Computed values

Within SevenNet-l3i5 (machine-learned potential), trigonal MgLaZn<sub>2</sub>Ge<sub>2</sub> [P-3m1] (remark: without LO-TO splitting) is found to have a highest Γ-point phonon frequency of 201 cm^-1.

monoclinic ZrIr<sub>2</sub>SSe<sub>5</sub> [Cm] (at p = 4.5 GPa) was studied in r²SCAN+rVV10 (remark: without LO-TO splitting), where its highest Γ-point phonon frequency equals 350 cm^-1.

Within PBEsol, rhombohedral MnTiF<sub>6</sub> [R-3] (remark: without LO-TO splitting) is found to have a highest Γ-point phonon frequency of 595 cm^-1.

Within r²SCAN, A15 Nb<sub>3</sub>Te (remark: without LO-TO splitting) is found to have a highest Γ-point phonon frequency of 267 cm^-1.